DFT results

| Compound | Space group | System | Method | Remark | Density of states within about 0.4 eV of the Fermi level [states/eV per atom] |
|---|---|---|---|---|---|
| Nb3V5Pd | Imm2 | - | WC | - | 1.125 |
| La2CuSi2 | C2/m | Sb substituting for Si (3-fold site), 1 in 12 | WC | - | 0.641 |
| In2PtSc | Cmcm | - | GGA-PBEsol | - | 0.445 |
| β1-AlCu3 | Fm-3m | - | LDA (VWN) | - | 0.273 |
| Mg6Sn2Sr | P4/mmm | - | HISS | doubtful | 0.286 |
| AgPd2Sr2 | P4/mbm | Pt-for-Pd substitution, 1 in 12 | r²SCAN | - | 0.420 |
| Ir2Cu3Al3 | P3m1 | neutral Al vacancy (6-fold site), 32-atom cell | GGA-PBEsol | - | 0.363 |
| Au3Ba2SnZn4 | C222 | Ag-for-Zn substitution (site 2 of 3), 1 in 12 | GGA-PBEsol | - | 0.479 |